First-principles data

PBE gives an ultrathin sheet of WO2 an electron affinity (EA) of 4.97 eV.

SevenNet-0+D3(BJ) (machine-learned potential) gives YScAlN3 [P3m1] a G_VRH of 95.63 GPa, a Young's modulus (Voigt–Reuss–Hill average) of 250.5 GPa, a stiffness matrix element C11 of 320.5 GPa, a stiffness matrix element C12 of 162.9 GPa, a stiffness matrix element C13 of 155.4 GPa and a stiffness matrix element C33 of 391.8 GPa.

PBE gives RuCoPtNi [Pmmm] (remark: doubtful) a cell volume per atom of 13.0 A^3/atom.

SevenNet-0 (machine-learned potential) predicts that ordered Ba0.5Sr0.5TiO3 [P4/mmm] has a cell volume per atom of 12.7 A^3/atom.